Calculated properties

| Formula | Space group | Case | Functional | Formation energy [eV per atom] |
|---|---|---|---|---|
| CsAgSiTe$_{3}$ | Cmcm, No. 63 | - | HSEsol | -0.46 |
| Cs3Ta2As4O12Cl | P-3 | - | DFT (r2SCAN) | -2.06 |
| delafossite AgAlO$_{2}$ | R$\bar{3}$m, No. 166 | - | r2SCAN+rVV10 | -2.22 |
| Cd$_{3}$BeO$_{4}$ | P2$_{1}$3, No. 198 | spin polarization neglected | DFT (r2SCAN) | -1.37 |
| UBC | Cmcm, No. 63 | - | DFT (r2SCAN) | -0.52 |
| KCu$_{3}$WS$_{4}$ | P2, No. 3 | - | DFT (r2SCAN) | -0.48 |
| Gd$_{25}$Mo$_{3}$O$_{48}$ | R$\bar{3}$, No. 148 | - | DFT (r2SCAN) | -3.42 |
| BaPdPt$_{2}$ | R$\bar{3}$m, No. 166 | - | DFT (r2SCAN) | -0.69 |
| Nb$_{3}$MoInB$_{4}$ | Immm, No. 71 | - | r2SCAN+rVV10 | -0.66 |
| Ca$_{7}$La$_{16}$BeSn$_{8}$O$_{48}$ | R3, No. 146 | - | hybrid DFT (HSE06) | -2.87 |
| Zr$_{4}$CoP | P4/mcc, No. 124 | - | DFT (r2SCAN) | -0.62 |
| BaCaPt4 | F-43m | - | DFT-PBEsol | -0.81 |
| NH4Mo5S10·2NH3 | Pm | - | rev-vdW-DF2 | -0.63 |
| Ba5Ru2O9I2 | P63/mmc | - | r2SCAN+rVV10 | -2.32 |
| PdPt3Pb4 | P-62m | - | DFT (r2SCAN) | -0.11 |
| Y2MgNiO6 | P21/m | - | r2SCAN+U | -2.82 |
| NaCa$_{15}$Y$_{31}$GeO$_{64}$ | R3m, No. 160 | - | DFT (r2SCAN) | -3.56 |
| Ti$_{2}$TcFe | P4/mmm, No. 123 | - | DFT (r2SCAN) | -0.37 |
| HgCd2Se2S | Cmc21 | - | r2SCAN+rVV10 | -0.56 |
| Ca$_{5}$YGe$_{3}$ | Cccm, No. 66 | - | DFT (r2SCAN) | -0.70 |
| HfCo$_{2}$Si$_{2}$ | P4/nmm, No. 129 | - | DFT (r2SCAN) | -0.64 |
| In$_{5}$Se | C2/m, No. 12 | - | r2SCAN+rVV10 | -0.16 |
| KInSe$_{2}$ | I4/mcm, No. 140 | - | r2SCAN+rVV10 | -1.11 |
| SrAl$_{2}$C$_{2}$ | P6$_{3}$/mmc, No. 194 | - | DFT (r2SCAN) | -0.22 |